Computed values

Compound; System; Functional; Remark; Segregation energy from the film's middle (negative if favorable) [eV per Al]
a free-standing (010) film of 6 cation layers cut from polar orthorhombic (Pca21) HfO2; polar axis c, 2×1 cell, bare, doped with 2 Al for Hf and 1 O vacancy per 53 Å² cell, dopants in the outermost cation layer at the face with the higher vacuum level before doping; PBEsol on r2SCAN+rVV10 geometries; "the same calculation in r2SCAN+rVV10 missed its lab check; the doped film is only metastable with the dopants in the middle"; -0.391
free-standing (101) slab of tetragonal (P42/nmc) ZrO2 with 6 cation layers; indexed on a 3.6 × 3.6 × 5.2 Å cell, with 2 H2O taken up on each face, doped with 1 Al for Zr and 1 interstitial H per 45 Å² cell, dopants in the outermost cation layer; one-shot HSE06 on r2SCAN+rVV10 orbitals and geometries; "the same calculation in r2SCAN+rVV10 missed its lab check; the doped film is only metastable with the dopants in the middle"; -1.485